{"compound": "antimony(III) selenide", "system": "atomically thin sheet", "method": "DFT (PBEsol)", "E_vac − E_CBM [eV]": 4.45}
{"compound": "tetragonal zirconium trialuminide", "system": "(100) facet, film 8.0 angstroms in thickness", "method": "DFT (PBEsol)", "average nearest-neighbor distance [Å]": 2.815, "slab thickness between the outermost nuclei [Å]": 6.272, "min. internuclear distance [Å]": 2.777}